crystal  symmetry  system  theory  orientation-averaged phonon thermal conductivity at 300 K [W/(m·K)]  κ_lat ⊥ c at 300 K [W/(m·K)]  lattice thermal conductivity κL along c at 300 K [W/(m·K)]  direction-averaged lattice contribution to the thermal conductivity at 300 K with every element isotopically pure [W/(m·K)]
trigonal ordered Mg0.5Zn0.5S0.5Se0.5  No. 156  at 1.5 GPa  PET-MAD-S 1.6+D3(BJ) (machine-learned potential)  13.77  14.50  12.30  14.85
CaAl2Si2-type BaMg2As2  No. 164  -  PET-MAD-S 1.6+D3(BJ) (machine-learned potential)  6.446  6.829  5.679  6.519